intermetallic LaScSn (space group I4/mmm); r²SCAN; R(450 nm) 42 %; R(550 nm) 46 %; R(633 nm) 49 %; R(650 nm) 50 %